Within r²SCAN+rVV10, an isolated sheet of rhombohedral In7GaSe8 (R3m, No. 160) (1L nanosheet) (remark: doubtful) is found to have an ionization energy of 6.27 eV.
Within DFT-HSE06, a (11-20) slab of rhombohedral Ag6TeO6 (R-3, No. 148) (thickness t = 10.3 Å) is found to have an ionization energy of 5.72 eV.
Within r²SCAN+rVV10, the (11-20) surface of CaAl2Si2-type BaMg2As2 (P-3m1) (13.4 Å film) is found to have an ionization energy of 4.22 eV.
A film, in (001) orientation, of CaO2 (≈14 Å thick, Ca → Sr substitution at the outermost Ca sites) was studied in DFT-PBEsol, where its ionization energy equals 2.86 eV.
The (10-10) surface of PbCdSe2 (P63mc) (3.7 Å film) was studied in DFT-PBEsol, where its ionization energy equals 5.10 eV.
Within r²SCAN+rVV10, a (001) slab of orthorhombic Ca3InN3 (Cmcm, No. 63) (thickness t = 12.5 Å) is found to have an ionization energy of 3.69 eV.
The (001) surface of AuAlS2 (C2/c) (8.8 Å film) was studied in DFT-HSE06, where its ionization energy equals 6.30 eV.
A (100) slab of orthorhombic In2STe2 (Imm2, No. 44) (thickness t = 4.4 Å) was studied in EV93, where its ionization energy equals 5.23 eV.
Within DFT (LDA), a (10-11) slab of hexagonal SnBr2 (P6_3/m, No. 176) (thickness t = 8.1 Å) is found to have an ionization energy of 6.56 eV.
A sheet of Te2Se was studied in DFT (LDA) (remark: doubtful), where its ionization energy equals 5.93 eV.
Within DFT-r2SCAN, a (11-20) slab of trigonal InGaPSb (P3m1, No. 156) (thickness t = 4.2 Å) is found to have an ionization energy of 5.46 eV.
An isolated sheet of monoclinic Ga2Se5 (C2/m, No. 12) (2L) was studied in MGGAC, where its ionization energy equals 5.96 eV.
A (110) slab of monoclinic Ba2Nb2O7 (C2/m, No. 12) (thickness t = 6.2 Å) was studied in DFT-r2SCAN, where its ionization energy equals 6.21 eV.
Within PBEsol+D3, a (11-20) slab of hexagonal CsZnAs (P-6m2, No. 187) (thickness t = 4.2 Å) is found to have an ionization energy of 2.56 eV.
Within DFT-r2SCAN, the (101) surface of Ca3Ga2O6 (I4/mmm) (7.4 Å film) is found to have an ionization energy of 5.59 eV.
Within DFT-r2SCAN, a (100) slab of monoclinic KLiZnTe2 (C2/m, No. 12) (thickness t = 18.0 Å) is found to have an ionization energy of 4.37 eV.
Within DFT-r2SCAN, a (010) slab of monoclinic Pb4O2SBr2 (C2/m, No. 12) (thickness t = 4.1 Å) is found to have an ionization energy of 5.29 eV.
Within WC, a (110) slab of cubic CsBaIrH6 (F-43m, No. 216) (thickness t = 5.8 Å) is found to have an ionization energy of 3.95 eV.
Within DFT-PBEsol, the (11-20) surface of SnGe4Se4Te (R3m) (6.0 Å film) is found to have an ionization energy of 4.75 eV.
The (100) surface of Tl2HgGeTe4 (I-42m) (4.2 Å film) was studied in AM05, where its ionization energy equals 4.87 eV.
The (100) surface of InAl2P2As (I-4m2) (8.0 Å film) was studied in DFT-HSE06, where its ionization energy equals 5.86 eV.
Within DFT-r2SCAN, the (001) surface of ZnO2 (Pa-3) (9.8 Å film) is found to have an ionization energy of 5.46 eV.
Within DFT-PBEsol, a (010) slab of monoclinic AgTl2CrCl6 (C2/m, No. 12) (thickness t = 6.9 Å) is found to have an ionization energy of 6.09 eV.
Within DFT-HSE06, a (110) slab of monoclinic BaAgSbSe3 (P2_1/m, No. 11) (thickness t = 11.3 Å) is found to have an ionization energy of 4.68 eV.